Simulation summary

r2SCAN+rVV10 run on bare (100) face of TiN, (1-ethyl-1,4-cyclohexadiene)(ethylbenzene)ruthenium adsorbed on a full inhibitor layer of bis(dimethylamino)dimethylsilane (bound by SiMe2(NMe2)2 → SiC4H12N* + C2H6N*; 1.1 per nm²), less one molecule per cell,, 1.78 nm² periodic slab model finished: shortest C–Ti distance between the molecule and the surface (C in the molecule, Ti in the surface) = 2.45 Å, shortest H–Ti distance between the molecule and the surface (H in the molecule, Ti in the surface) = 1.90 Å, shortest Ru–N distance between the molecule and the surface (Ru in the molecule, N in the surface) = 2.09 Å, height of the precursor's Ru relative to the undisturbed layer's topmost non-H atom = -0.9 Å, adsorbate net charge from Bader analysis = -0.65 e